First-principles data

Crystal & Space group & System & Functional & Remark & Result & lab value \\
\hline
ordered BeMg0.5Cd0.5Se2 & I-4, No. 82 & - & PET-OMat-S (machine-learned potential) & - & cell volume per atom 22.2 Å^3/atom & - \\
ZrSeS4 & P2/m, No. 10 & - & HSE06+D3(BJ) & - & lowest Γ-point phonon frequency excluding acoustic modes (imaginary reported as negative) -151.6 1/cm & - \\
Ru2W3C2N3 & P-6m2 & - & hybrid DFT (HSE06) & - & electronic density of states near the Fermi level (within about 0.2 eV) 0.237 states/eV per atom; spin polarization near E_F -24.04 %; maximum atom-resolved spin moment 1.233 μB & - \\
YIn5O9 & Cm & - & WC & - & CBM effective mass 0.19 m_e & - \\
zirconium trisulphide & P2_1/m, No. 11 & uniaxial strain ε = -3% along [010] & DFT (LDA) & - & theoretical smallest valence-to-conduction band gap at the same k-point 0.631 eV & unstrained ZrS3 (ZrSe3 type, P21/m): smallest direct gap 2.57 eV (single crystal, E perpendicular to b, optical absorption) \\
ordered Al0.5Ga0.5SbO4 & P2, No. 3 & - & DFT (r2SCAN) & doubtful & orientationally averaged effective hole mass (harmonic average) 4.082 m_e & - \\
TlOsOCl4 & C2/m, No. 12 & - & r2SCAN+rVV10 & - & cell volume per atom 21.5 Å^3/atom & - \\
ε-titanium(II) oxide & - & - & DFT (r2SCAN) & - & lowest Γ-point phonon frequency excluding acoustic modes (imaginary reported as negative) 254.5 1/cm & - \\
In2CdF4 & I4/mmm & - & DFT (LDA) & - & cell volume per atom 15.7 Å^3/atom & - \\
AgAuSc & I4mm, No. 107 & uniaxial strain ε = -1% along [110] & PET-MAD-S 1.6 (machine-learned potential) & - & lowest Γ-point phonon frequency excluding acoustic modes (imaginary reported as negative) 105.8 1/cm & - \\
InNaRb2F6 & I4/m, No. 87 & +2.4% equibiaxial strain in (110) & DFT (r2SCAN) & doubtful & lowest Γ-point phonon frequency excluding acoustic modes (imaginary reported as negative) 25.70 1/cm; average high-frequency dielectric constant 2.063; direction-averaged n(0) 1.437 & - \\
GaIn6PAs6 & R3m, No. 160 & - & PET-OMAD-S (machine-learned potential) & without LO-TO splitting & highest Γ-point phonon frequency 311 1/cm & - \\